According to revPBE, the (001) monoclinic nickel tungstate surface (7.4 Å film) has a CBM depth below vacuum of 6.4 eV.
According to r²SCAN, tungsten replacing molybdenum (WMo) (site 1 of 2) in Mo2 Nb1 P4 Ta1 (Amm2, #38) (1 in 6) has a lattice parameter a of 3.277 Å, a lattice parameter b of 6.490 Å, a lattice constant c of 11.39 Å, a ⟨d⟩ from the doped site to its 6 NNs of 2.476 Å and a change in average atomic volume of -0.019 %.